DFT results

We ran r²SCAN+rVV10 on Pnma SrRuO3(010) on P-6m2 ZrTe(10-10) and found that its smallest cross-interface atomic separation is 2.67 Å and its work function of the film minus that of the substrate is 0.12 eV.

We ran r²SCAN+rVV10 on hexagonal TaB$_2$(0001) on top of orthorhombic SiS$_2$(100) and found that its smallest cross-interface atomic separation is 2.38 Å and its interface dipole barrier is -0.43 eV.

We ran r²SCAN+rVV10 on MAX-phase Ti$_2$GaN(0001) on top of monoclinic Pd$_7$Se$_2$(100) and found that its work of separation (WoS) is 4.36 J/m², its smallest cross-interface atomic separation is 2.52 Å and its work function of the film minus that of the substrate is -0.26 eV.

We ran r²SCAN with HSE06's opening on amorphous SiO$_2$/largely crystalline HfO$_2$ with a mixed oxide layer of 50% Bi and 50% Ge (remark: a learned potential made the glass) and found that its calculated electronic band gap of the slab model is 4.420 eV.

When the Cr$_3$Ga–ZnS(001) interface is calculated with r²SCAN, the interfacial energy σ is 1.58 J/m².

When Cl in an interstitial site at the interface between TiSi(111) and the Si(001) substrate (1.12×10¹⁴/cm²) is calculated with HSE (remark: another sort of site lies lower; a lone dopant may differ; an idealized interface; the same calculation in r2SCAN failed its lab check), the partitioning energy (bulk TiSi minus bulk Si) is 1.85 eV and the change in n-type Schottky barrier height (doped − undoped) is -0.02 eV.

We ran r²SCAN+rVV10 with HSE06 band edges on the Pt(001)/Si$_2$N$_2$O(010) (sinoite type) interface and found that its barrier height Φ$_{Bn}$ is 4.61 eV.

We ran r²SCAN+rVV10 on Pt(001) on CaF2(110) (fluorite structure) and found that its interfacial distance is 2.54 Å.

We ran a dielectric-dependent hybrid + spin-orbit coupling on Ba0.5Sr0.5TiO3/LaScO3 on Sr0.5Ca0.5ZrO3(001) (remark: this method failed a lab check: barrier for electrons) and found that its electron barrier from the first layer into the second layer is 2.591 eV.

When cubic BaF$_2$(111) on top of rhombohedral SnSb$_2$Te$_4$(0001) is calculated with r²SCAN+rVV10, the work of separation (WoS) is 0.30 J/m², the smallest cross-interface atomic separation is 3.49 Å and the interface dipole barrier is 0.00 eV.

When the SrGeO$_3$/LaAlO$_3$ interface, pseudomorphic on LaAlO$_3$(001) is calculated with a dielectric-dependent hybrid + spin-orbit coupling, the hole barrier from the first layer into the second layer is -0.058 eV, the calculated bandgap of the first layer is 2.620 eV and the calculated bandgap of the second layer is 5.680 eV.

We ran r²SCAN+rVV10 on I4/mcm W5Si3(101) on Pbcn W2C(010) and found that its work of separation (WoS) is 5.38 J/m², its smallest cross-interface atomic separation is 1.97 Å and its work function of the film minus that of the substrate is 0.05 eV.